DFT results

Within r2SCAN+rVV10, Hf3C2O (C2/m) is found to have a LSPR quality factor −ε′/ε″ (λ = 633 nm) of 1.20, a reflectivity at 633 nm of 68 % and a difference in reflectivity between polarization directions at a wavelength of 633 nm of 12 points. Nb8V (I4/mmm) was studied in r2SCAN meta-GGA, where its LSPR quality factor −ε′/ε″ (λ = 633 nm) equals 0.23, its reflectivity at 633 nm equals 59 %, its difference in reflectivity between polarization directions at a wavelength of 633 nm equals 1 points and its red-green coordinate a* minus yellow-blue coordinate b* equals 0.0.